Computed values

Compound & Space group & System & experiment & Theory & Phonon-limited resistivity at 300 K [μΩ cm] \\
\hline
orthorhombic Al1 Nb1 V1 & Imma, no. 74 & - & - & r²SCAN & 53.9 \\
orthorhombic Au1 Ba1 Si1 & Pmma, no. 51 & using the SrAuSi cell parameters & - & r²SCAN & 29.1 \\
hcp elemental magnesium & P6_3/mmc, no. 194 & - & resistivity 4.5 μΩ cm (HCP, 298 K) & GGA-PBEsol & 3.8 \\
Hf2ZnIn & P4/mmm & - & - & r²SCAN & 41.8 \\
hexagonal C2 Nb4 Si1 Sn1 & P-6m2, no. 187 & using the Hf4C2SiSn cell parameters & - & GGA-PBEsol & 31.0 \\
NbPt6Sn & P4/mmm & - & - & GGA-PBEsol & 70.9 \\
orthorhombic Pt1 Ru1 & Pmma, no. 51 & - & - & r²SCAN & 22.0 \\
BaPtInSn2 & Imm2 & - & - & r²SCAN & 33.1 \\
trigonal C2 Hf3 Si2 Ti1 & P3m1, no. 156 & - & - & r²SCAN & 29.1 \\
LaAl3 & Pmmn & - & - & GGA-PBEsol & 32.5 \\
PdNiIn2 & Fm-3m & - & - & GGA-PBEsol & 11.6 \\
trigonal Lu2 N3 Zr1 & P-3m1, no. 164 & using the Y2ZrN3 cell parameters & - & GGA-PBEsol & 24.1 \\